DFT results

With LAK on r2SCAN geometries, we obtain for an O atom (bonded to 3 In and 1 Zn; to 2 In and 1 Zn without the defect; 3.22 Å from the defect) at interstitial H (charge -1; as H on metal; nearest metals Zn at 1.7 Å, In at 1.8 Å, Zn at 2.9 Å, In at 3.2 Å and Ga at 3.3 Å) in a-InGaZnO4 at a low density of 4.75 g/cm³ (remark: such values missed their lab check; a learned potential made the glass; usually not the lowest form at this charge; the sign means little, as η is near 1) a ¹⁷O quadrupole coupling C_Q (eQV_zz/h) of 1.48 MHz.
With LAK on r2SCAN geometries, we obtain for an O atom (bonded to 1 In and 3 Zn; 3.14 Å from the defect) at an O vacancy holding one H (charge +1; as H on metal; the missing O was bonded to 4 Zn; nearest metals Zn at 1.7 Å, Zn at 2.0 Å, Zn at 2.4 Å, Zn at 2.6 Å and Zn at 3.4 Å) in amorphous indium-zinc oxide (1:3 In:Zn) (remark: such values missed their lab check; a learned potential made the glass; includes a lasting rearrangement of the glass) a ¹⁷O quadrupole coupling C_Q (eQV_zz/h) of -0.98 MHz.
With DFT-r2SCAN, we obtain for an O atom (bonded to 2 In and 1 Ga; 3.18 Å from the defect) at an O vacancy (charge +2; the missing O was bonded to 1 In, 1 Ga and 1 Zn; nearest metals Ga at 2.1 Å, Zn at 2.1 Å, In at 2.3 Å, In at 3.7 Å and In at 3.8 Å) in amorphous In-Ga-Zn-O (In:Ga:Zn = 2:1:1) (remark: such values missed their lab check; a learned potential made the glass) a ¹⁷O quadrupole coupling C_Q (eQV_zz/h) of 5.69 MHz and an EFG tensor asymmetry of 0.32.
With DFT-r2SCAN, we obtain for an O atom (bonded to 1 Ga and 2 Zn; 2.77 Å from the defect) at an O vacancy holding one H (charge +1; as H on metal; the missing O was bonded to 2 In and 2 Zn; nearest metals Zn at 1.9 Å, In at 2.1 Å, In at 2.9 Å, Zn at 3.1 Å and Ga at 3.1 Å) in amorphous In-Ga-Zn-O (In:Ga:Zn = 3:1:2) (remark: such values missed their lab check; a learned potential made the glass) a ¹⁷O quadrupole coupling C_Q (eQV_zz/h) of -4.52 MHz and an EFG tensor asymmetry of 0.71.
Calculations on an O atom (bonded to 2 Ga and 1 Zn; 3.28 Å from the defect) at an O vacancy (charge +2; the missing O was bonded to 2 Ga and 1 Zn; nearest metals Zn at 2.7 Å, Ga at 2.7 Å, Ga at 3.1 Å, Zn at 3.7 Å and Ga at 3.8 Å) in amorphous gallium-zinc oxide (1:1 Ga:Zn) with LAK on r2SCAN geometries (remark: such values missed their lab check; a learned potential made the glass) yield a ¹⁷O quadrupole coupling C_Q (eQV_zz/h) of 5.21 MHz.
Calculations on an O atom (bonded to 3 In; 3.86 Å from the defect) at interstitial H (charge -1; as a hydroxyl; nearest metals In at 2.7 Å, In at 2.7 Å, In at 2.7 Å, Ga at 2.8 Å and In at 3.2 Å) in amorphous indium-gallium oxide (3:1 In:Ga) with LAK on r2SCAN geometries (remark: such values missed their lab check; a learned potential made the glass; metals trap two of the electrons, and in HSE06 such forms are almost never as stable as charge +1; includes a lasting rearrangement of the glass) yield a ¹⁷O quadrupole coupling C_Q (eQV_zz/h) of 3.38 MHz.
With DFT-r2SCAN, we obtain for an O atom (bonded to 4 In; 3.58 Å from the defect) at an O vacancy holding one H (charge +1; as H on metal; the missing O was bonded to 3 In; nearest metals In at 2.3 Å, In at 2.7 Å, In at 2.8 Å, In at 2.8 Å and In at 3.6 Å) in amorphous In2O3 (remark: such values missed their lab check; a learned potential made the glass) a ¹⁷O quadrupole coupling C_Q (eQV_zz/h) of -2.03 MHz and an EFG tensor asymmetry of 0.76.
Calculations on an O atom (bonded to 2 Ga and 1 Zn at 1.88 to 1.99 Å) in amorphous In-Ga-Zn-O (In:Ga:Zn = 2:1:2) (quenched, defect-free, sample ID 1) with HSE06 on r2SCAN geometries (remark: such values missed their lab check; a learned potential made the glass) yield a ¹⁷O quadrupole coupling C_Q (eQV_zz/h) of 4.72 MHz.